Compound	Symmetry	System	Method	Remark	Density of states within about 0.2 eV of the Fermi energy [states/eV per atom]
A15 Mo3Si	Pm-3n	-3% uniaxial strain along [001]	DFT (r2SCAN)	doubtful	0.466